First-principles data

Within r²SCAN, In2AsP (Cm) is found to have a mean distance from P to its 4 nearest neighbours of 2.574 Å.